{"formula": "W", "sg": "Im-3m", "case": "interstitial Br, under 1 bar of Br2, if no compound forms", "xc": "RPBE on rescaled r2SCAN geometries", "remark": "not checked against measurements; the small cell strains the interstitial, raising its energy", "log10 of the solubility in Br atoms per host atom (100 °C)": -155.2, "log10 of the solubility in Br atoms per host atom (400 °C)": -87.9, "log10 of the solubility in Br atoms per host atom (800 °C)": -56.6}